Computed values

r2SCAN+D3(BJ) predicts that gallium incorporated on the hafnium sublattice (Ga_Hf) (site 1 of 2) in HfSeS [P3m1] (site fraction 1/8) (remark: doubtful) has a M_tot per cell of 0.328 Bohr magnetons and a maximum local spin moment of 0.065 Bohr magnetons.
PBE+D3(BJ) predicts that S(001) [Cmmm] (thickness t = 10.3 Å) has an electron work function of 5.6 eV. Experimentally, S (Fddd) has a work function of 5.4 eV.
r2SCAN+D3(BJ) predicts that ordered WAsI0.5Br0.5 [Pm] has an atomic volume of 22 A^3/atom.
PET-OMat-S (machine-learned potential) predicts that Si3C5 [P-43m] has an enthalpy of formation of 0.2 eV per atom.